Calculated properties

When a cobalt-on-germanium substitution (CoGe) in zinc-blende Ge₀.₅Si₀.₅ (space group F-43m) (ordered model, neutral, 1 unpaired electron) is calculated with r²SCAN (remark: rough, as its electronic state depends on the k-points), the distance from Co to Si (the 4 nearest Si) is 2.24 Å and the stretching force constant between Co and Si (the 4 nearest Si) is 7.8 eV/Å².